Calculations on S2 Tl1 Y1 (R-3m) with DFT-PBEsol yield a volumetric mass density of 5.927 g/cm3, an average nearest-neighbor distance of 2.839 angstrom, a cell parameter a of 3.961 angstrom, a lattice parameter c of 22.11 angstrom and an average nearest-neighbor distance at the 6-coordinate Y site of 2.727 angstrom. As measured, it has a = 4.04, c = 22.47 Å (alpha-NaFeO2 type).
Calculations on Al3 Ba3 Ge2 H3 Si1 (R3) with PBE+D3(BJ) yield a directionally averaged hole effective mass (harmonic mean) of 0.673 m_0.
Calculations on PtCu3 (Pm-3m) with DFT-r2SCAN (remark: doubtful) yield a resistivity ρ at 300 K of 3.2 micro-ohm cm. In experiments on it, the resistivity is 2.7 μΩ cm (298 K, ordered, phonon part only).
Calculations on Mo2 Pt1 Ta1 (P4_2/mmc) with PET-MAD-S 1.6 (machine-learned potential) (remark: without LO-TO splitting) yield a highest optical phonon frequency at Γ of 260 cm⁻¹.
Calculations on calcium carbide-I (at 15 GPa) with GW (G0W0@PBE) yield a calculated energy gap of 2.19 eV.
Calculations on Ge1 Mg1 O2 (R-3m) with PET-OMAD-S (machine-learned potential) (remark: without LO-TO splitting) yield a highest optical phonon frequency at Γ of 507 cm⁻¹.
Calculations on cubic lithium iodide (-1% uniaxial strain along [001]) with PBE0 yield a calculated Eg (direct) of 6.150 eV. Experiment gives unstrained LiI (Fm-3m) a band gap of 5.9 eV.
With GW (G0W0@PBE), we obtain for antifluorite Li2Se (Fm-3m) (+0.8% uniaxial strain along [001]) a calculated Eg (direct) of 5.072 eV.